First-principles data

Compound & System & Functional & Remark & Result \\
\hline
T-phase (P42/nmc) HfO$_{2}$ (110) film with 8 layers of metal ions and vacuum on both sides & indexing cell: 3.6 × 3.6 × 5.2 Å, surface substitution: O → 2 F, count on each face: 2 per 26 Å² cell & PBEsol on r2SCAN+rVV10 geometries & not checked against measurements; it may have no barrier to the lower form; only metastable & surface energy (mean of both faces, relative to the crystal and free HF and H2O at 0 K) -1.37 J/m2; energy relative to the bulk monoclinic (P21/c) phase and free HF and H2O at 0 K -143.4 meV per cation; energy change from the bare film (per O replaced by 2 F, taking up HF and giving off H2O, negative if favorable) -2.573 eV; magnitude of the difference between its faces' vacuum levels 0.03 eV \\
vacuum-separated ZrO$_{2}$ (100) slab containing 6 cation planes and constructed from the non-centrosymmetric orthorhombic structure (space group Pca2_1) & polar c axis, 2×1 supercell, clean surfaces & one-shot HSE06 on r2SCAN+rVV10 orbitals and geometries & not checked against measurements & surface energy (mean of both faces) 1.37 J/m2; energy relative to the bulk monoclinic (P21/c) phase 429.8 meV per cation; energy of the crystal that it was cut from relative to the bulk monoclinic (P21/c) phase 62.4 meV per cation \\
a free-standing (001) film of 6 cation layers cut from monoclinic (P21/c) Hf0.5Zr0.5O2 & Hf and Zr in alternate planes, with 2 HF taken up on each face per 27 Å² cell & HSE06 on r2SCAN+rVV10 geometries & not checked against measurements & surface energy (mean of both faces, relative to the crystal and free HF at 0 K) -0.67 J/m2; energy relative to the bulk monoclinic (P21/c) phase and free HF at 0 K -186.5 meV per cation; energy of the crystal that it was cut from relative to the bulk monoclinic (P21/c) phase 0.1 meV per cation; energy change from the bare film (per HF taken up, negative if favorable) -1.839 eV \\